Within PBEsol ΔSCF on r2SCAN+rVV10 geometries, an N atom (bonded to 2 C and Hf, and to Hf of the surface; one of 2 alike) of intact adsorbed HfCp(NMe2)3 on amorphous HfO2 surface with F at an areal density of 6.7 atoms/nm² (θ = 0.84 nm⁻²) (remark: its lab check passed, but had no case like this; one small patch, and a learned potential made the glass; the surface is metastable, as it has a lower form) is found to have a N 1s core ionization energy (relative to the vacuum level of the surface with no adsorbate, calibrated using one experimental peak) of 404.02 eV.